Ti3VC4 in Cmmm, #65
functional: G₀W₀@r2SCAN
hot-electron lifetime at 2 eV (G0W0): 6.2 fs
G0W0 electron inelastic scattering length at 2 eV: 1.3 nm
G0W0 electron inelastic scattering length at 5 eV: 1.0 nm
inelastic lifetime τ of 2 eV holes in the G0W0 approximation: 12.2 fs
hole IMFP at 2 eV (G0W0): 7.6 nm

Sc3SnN in Pm-3m, #221
functional: G₀W₀@r2SCAN
hot-electron lifetime at 2 eV (G0W0): 2.56 fs
G0W0 electron inelastic scattering length at 2 eV: 0.6 nm
G0W0 electron inelastic scattering length at 5 eV: 0.3 nm
inelastic lifetime τ of 2 eV holes in the G0W0 approximation: 7.3 fs
hole IMFP at 2 eV (G0W0): 2.7 nm

Ni3PtGa4 in R3
functional: G₀W₀@r2SCAN
hot-electron lifetime at 2 eV (G0W0): 10.9 fs
G0W0 electron inelastic scattering length at 2 eV: 5.0 nm
G0W0 electron inelastic scattering length at 5 eV: 2.9 nm
inelastic lifetime τ of 2 eV holes in the G0W0 approximation: 4.0 fs
hole IMFP at 2 eV (G0W0): 0.3 nm

CaIrIn4 in Pmma, #51
functional: G₀W₀@r2SCAN
hot-electron lifetime at 2 eV (G0W0): 15.2 fs
G0W0 electron inelastic scattering length at 2 eV: 7.4 nm
G0W0 electron inelastic scattering length at 5 eV: 1.0 nm
inelastic lifetime τ of 2 eV holes in the G0W0 approximation: 9.0 fs
hole IMFP at 2 eV (G0W0): 2.2 nm

NiBe2 in I4/mmm
functional: G₀W₀@r2SCAN
hot-electron lifetime at 2 eV (G0W0): 6.2 fs
G0W0 electron inelastic scattering length at 2 eV: 6.0 nm
G0W0 electron inelastic scattering length at 5 eV: 2.1 nm
inelastic lifetime τ of 2 eV holes in the G0W0 approximation: 5.1 fs
hole IMFP at 2 eV (G0W0): 1.0 nm

Y4MgCu in F-43m
functional: G₀W₀@r2SCAN
hot-electron lifetime at 2 eV (G0W0): 3.0 fs
G0W0 electron inelastic scattering length at 2 eV: 0.3 nm
G0W0 electron inelastic scattering length at 5 eV: 0.1 nm
inelastic lifetime τ of 2 eV holes in the G0W0 approximation: 1.7 fs
hole IMFP at 2 eV (G0W0): 0.4 nm

TiAl3 in I4/mmm, #139
functional: G₀W₀@r2SCAN
hot-electron lifetime at 2 eV (G0W0): 6.2 fs
G0W0 electron inelastic scattering length at 2 eV: 1.4 nm
G0W0 electron inelastic scattering length at 5 eV: 0.8 nm
inelastic lifetime τ of 2 eV holes in the G0W0 approximation: 6.1 fs
hole IMFP at 2 eV (G0W0): 3.5 nm

Ag4Au3Ga in I4/mmm, start: r²SCAN
functional: G₀W₀@r2SCAN
hot-electron lifetime at 2 eV (G0W0): 15.0 fs
G0W0 electron inelastic scattering length at 2 eV: 19.6 nm
inelastic lifetime τ of 2 eV holes in the G0W0 approximation: 18.1 fs
hole IMFP at 2 eV (G0W0): 12.1 nm
G0W0 electron inelastic scattering length at 5 eV: 3.99 nm

Zr2PS in R3m, #160
functional: G₀W₀@r2SCAN
hot-electron lifetime at 2 eV (G0W0): 4.9 fs
G0W0 electron inelastic scattering length at 2 eV: 2.0 nm
G0W0 electron inelastic scattering length at 5 eV: 0.6 nm
inelastic lifetime τ of 2 eV holes in the G0W0 approximation: 4.3 fs
hole IMFP at 2 eV (G0W0): 2.1 nm

ZrTe2 in P-3m1, #164
functional: G₀W₀@r2SCAN
hot-electron lifetime at 2 eV (G0W0): 4.4 fs
G0W0 electron inelastic scattering length at 2 eV: 1.7 nm
G0W0 electron inelastic scattering length at 5 eV: 1.5 nm
inelastic lifetime τ of 2 eV holes in the G0W0 approximation: 7.3 fs
hole IMFP at 2 eV (G0W0): 3.05 nm

Zr3Ta3N in Fd-3m, #227
functional: G₀W₀@r2SCAN
hot-electron lifetime at 2 eV (G0W0): 6.3 fs
G0W0 electron inelastic scattering length at 2 eV: 1.1 nm
G0W0 electron inelastic scattering length at 5 eV: 0.4 nm
inelastic lifetime τ of 2 eV holes in the G0W0 approximation: 2.8 fs
hole IMFP at 2 eV (G0W0): 0.5 nm

ordered In0.75Ga0.25Bi in P-43m, #215
functional: G₀W₀@r2SCAN
hot-electron lifetime at 2 eV (G0W0): 9.1 fs
G0W0 electron inelastic scattering length at 2 eV: 5.6 nm
G0W0 electron inelastic scattering length at 5 eV: 1.3 nm
inelastic lifetime τ of 2 eV holes in the G0W0 approximation: 3.9 fs
hole IMFP at 2 eV (G0W0): 2.2 nm

Cr3Si-type Nb3Pt
functional: G₀W₀@r2SCAN
hot-electron lifetime at 2 eV (G0W0): 5.0 fs
G0W0 electron inelastic scattering length at 2 eV: 2.0 nm
G0W0 electron inelastic scattering length at 5 eV: 0.6 nm
inelastic lifetime τ of 2 eV holes in the G0W0 approximation: 5.4 fs
hole IMFP at 2 eV (G0W0): 1.36 nm

Cs5Bi2Sb2 in C2/m, #12
functional: G₀W₀@r2SCAN
hot-electron lifetime at 2 eV (G0W0): 2.8 fs
G0W0 electron inelastic scattering length at 2 eV: 0.75 nm
G0W0 electron inelastic scattering length at 5 eV: 0.6 nm
inelastic lifetime τ of 2 eV holes in the G0W0 approximation: 1.1 fs
hole IMFP at 2 eV (G0W0): 0.1 nm

Ti5Ga2C3 in R-3m, #166, start: r²SCAN
functional: G₀W₀@r2SCAN
hot-electron lifetime at 2 eV (G0W0): 7.1 fs
G0W0 electron inelastic scattering length at 2 eV: 2.0 nm
inelastic lifetime τ of 2 eV holes in the G0W0 approximation: 8.2 fs
hole IMFP at 2 eV (G0W0): 3.2 nm
G0W0 electron inelastic scattering length at 5 eV: 0.5 nm

beta-LiAl in Fd-3m, #227
functional: G₀W₀@r2SCAN
hot-electron lifetime at 2 eV (G0W0): 7.8 fs
G0W0 electron inelastic scattering length at 2 eV: 9.3 nm
G0W0 electron inelastic scattering length at 5 eV: 2.3 nm
inelastic lifetime τ of 2 eV holes in the G0W0 approximation: 11.9 fs
hole IMFP at 2 eV (G0W0): 10.8 nm

MgHf3N4 in I4/mmm, #139
functional: G₀W₀@r2SCAN
hot-electron lifetime at 2 eV (G0W0): 7.7 fs
G0W0 electron inelastic scattering length at 2 eV: 5.8 nm
G0W0 electron inelastic scattering length at 5 eV: 1.1 nm
inelastic lifetime τ of 2 eV holes in the G0W0 approximation: 4.0 fs
hole IMFP at 2 eV (G0W0): 3.11 nm

BaHgIn in Imm2, #44
functional: G₀W₀@r2SCAN
hot-electron lifetime at 2 eV (G0W0): 5.8 fs
G0W0 electron inelastic scattering length at 2 eV: 2.22 nm
G0W0 electron inelastic scattering length at 5 eV: 0.8 nm
inelastic lifetime τ of 2 eV holes in the G0W0 approximation: 3.1 fs
hole IMFP at 2 eV (G0W0): 1.9 nm

D03 Ti3Nb
functional: G₀W₀@r2SCAN
hot-electron lifetime at 2 eV (G0W0): 3.95 fs
G0W0 electron inelastic scattering length at 2 eV: 1.4 nm
G0W0 electron inelastic scattering length at 5 eV: 0.5 nm
inelastic lifetime τ of 2 eV holes in the G0W0 approximation: 2.1 fs
hole IMFP at 2 eV (G0W0): 0.6 nm

MoBe in Pm-3m
functional: G₀W₀@r2SCAN
hot-electron lifetime at 2 eV (G0W0): 2.4 fs
G0W0 electron inelastic scattering length at 2 eV: 2.0 nm
G0W0 electron inelastic scattering length at 5 eV: 0.8 nm
inelastic lifetime τ of 2 eV holes in the G0W0 approximation: 4.6 fs
hole IMFP at 2 eV (G0W0): 2.4 nm

Ta2CoSi2 in C2/m, #12
functional: G₀W₀@r2SCAN
hot-electron lifetime at 2 eV (G0W0): 7.6 fs
G0W0 electron inelastic scattering length at 2 eV: 2.2 nm
G0W0 electron inelastic scattering length at 5 eV: 0.7 nm
inelastic lifetime τ of 2 eV holes in the G0W0 approximation: 4.5 fs
hole IMFP at 2 eV (G0W0): 0.6 nm

VWNi6 in P4/mmm, #123, start: r²SCAN
functional: G₀W₀@r2SCAN
hot-electron lifetime at 2 eV (G0W0): 3.6 fs
G0W0 electron inelastic scattering length at 2 eV: 1.3 nm
inelastic lifetime τ of 2 eV holes in the G0W0 approximation: 4.4 fs
hole IMFP at 2 eV (G0W0): 0.8 nm
G0W0 electron inelastic scattering length at 5 eV: 1.1 nm

Sc3Se4 in R-3m, start: r²SCAN
functional: G₀W₀@r2SCAN
hot-electron lifetime at 2 eV (G0W0): 1.9 fs
G0W0 electron inelastic scattering length at 2 eV: 0.3 nm
inelastic lifetime τ of 2 eV holes in the G0W0 approximation: 14.8 fs
hole IMFP at 2 eV (G0W0): 2.7 nm
G0W0 electron inelastic scattering length at 5 eV: 0.7 nm

CuAl2-type Mo2B
functional: G₀W₀@r2SCAN
hot-electron lifetime at 2 eV (G0W0): 7.5 fs
G0W0 electron inelastic scattering length at 2 eV: 3.2 nm
G0W0 electron inelastic scattering length at 5 eV: 0.8 nm
inelastic lifetime τ of 2 eV holes in the G0W0 approximation: 9.0 fs
hole IMFP at 2 eV (G0W0): 3.6 nm

GeAsTe2 in P4/mmm, #123
functional: G₀W₀@r2SCAN
hot-electron lifetime at 2 eV (G0W0): 8.8 fs
G0W0 electron inelastic scattering length at 2 eV: 14.0 nm
G0W0 electron inelastic scattering length at 5 eV: 2.8 nm
inelastic lifetime τ of 2 eV holes in the G0W0 approximation: 12.4 fs
hole IMFP at 2 eV (G0W0): 14.4 nm

ReSi in P213, #198
functional: G₀W₀@r2SCAN
hot-electron lifetime at 2 eV (G0W0): 7.2 fs
G0W0 electron inelastic scattering length at 2 eV: 1.5 nm
G0W0 electron inelastic scattering length at 5 eV: 1.0 nm
inelastic lifetime τ of 2 eV holes in the G0W0 approximation: 4.6 fs
hole IMFP at 2 eV (G0W0): 1.5 nm

Hf4SbN3 in P63/mmc
functional: G₀W₀@r2SCAN
hot-electron lifetime at 2 eV (G0W0): 6.8 fs
G0W0 electron inelastic scattering length at 2 eV: 3.4 nm
G0W0 electron inelastic scattering length at 5 eV: 0.6 nm
inelastic lifetime τ of 2 eV holes in the G0W0 approximation: 6.5 fs
hole IMFP at 2 eV (G0W0): 3.5 nm

SrRh4Si3 in P4/mmm, #123
functional: G₀W₀@r2SCAN
hot-electron lifetime at 2 eV (G0W0): 8.9 fs
G0W0 electron inelastic scattering length at 2 eV: 4.3 nm
G0W0 electron inelastic scattering length at 5 eV: 1.3 nm
inelastic lifetime τ of 2 eV holes in the G0W0 approximation: 6.3 fs
hole IMFP at 2 eV (G0W0): 1.7 nm

Na3Sr3Cd in Imm2, #44
functional: G₀W₀@r2SCAN
hot-electron lifetime at 2 eV (G0W0): 2.69 fs
G0W0 electron inelastic scattering length at 2 eV: 1.0 nm
G0W0 electron inelastic scattering length at 5 eV: 0.2 nm
inelastic lifetime τ of 2 eV holes in the G0W0 approximation: 1.8 fs
hole IMFP at 2 eV (G0W0): 0.8 nm

Sc3C in R-3m, #166
functional: G₀W₀@r2SCAN
hot-electron lifetime at 2 eV (G0W0): 2.5 fs
G0W0 electron inelastic scattering length at 2 eV: 0.5 nm
G0W0 electron inelastic scattering length at 5 eV: 0.2 nm
inelastic lifetime τ of 2 eV holes in the G0W0 approximation: 3.2 fs
hole IMFP at 2 eV (G0W0): 0.6 nm

Sc3Pt2 in P-3m1, #164
functional: G₀W₀@r2SCAN
hot-electron lifetime at 2 eV (G0W0): 4.8 fs
G0W0 electron inelastic scattering length at 2 eV: 1.1 nm
G0W0 electron inelastic scattering length at 5 eV: 0.3 nm
inelastic lifetime τ of 2 eV holes in the G0W0 approximation: 2.8 fs
hole IMFP at 2 eV (G0W0): 1.4 nm

Cu2GeSe4 in I-42m, #121
functional: G₀W₀@r2SCAN
hot-electron lifetime at 2 eV (G0W0): 8.7 fs
G0W0 electron inelastic scattering length at 2 eV: 2.8 nm
G0W0 electron inelastic scattering length at 5 eV: 1.0 nm
inelastic lifetime τ of 2 eV holes in the G0W0 approximation: 1.8 fs
hole IMFP at 2 eV (G0W0): 0.261 nm